First-principles data

At the PBEsol level, decohesion at a (0001) layer of interstitial boron atoms in cobalt metal (Co) (P6₃/mmc, hexagonal) (4.78 B atoms/nm² (1 per 4 primitive surface cells), charge-neutral supercell, cleaved between atomic layers 1.98 Å apart, B on the relaxed cleavage surface) shows an E_vac − E_F (of the face with B) of 4.65 eV.
At the PBEsol level, a pseudomorphic Ag bilayer on the Pt(111) surface (remark: the added element's arrangement is assumed) shows an E_vac − E_F of 4.76 eV.
At the r²SCAN level, cleavage through a sheet of O on N sites in the (100) plane of TiN (Fm-3m) (2.79 O per nm² or 1 per 4 primitive cells of the plane, neutral cell, cut between atomic planes 2.12 Å apart, with Ti and N outermost on both sides, with O on the relaxed surface after cleaving) shows an E_vac − E_F (of the face with O) of 2.58 eV.